DFT results

Within r2SCAN+rVV10, the reaction O-Fe(iPr-amd)* + H2O + H2O → O-Fe(OH)* + HiPr-amd + H2O (co-reactant's ligand exchange; following O-H* + Fe(iPr-amd)2 → O-Fe(iPr-amd)* + HiPr-amd; the grafted Fe is bonded to one O and one OH of the surface; iPr-amd = N,N'-diisopropylacetamidinato) on OH-terminated α-cristobalite SiO2(101), 4.9 single SiOH/nm² (1.63 nm² surface cell) is found to have a Bader charge of the reacting Fe atom at the transition state of 1.40 e.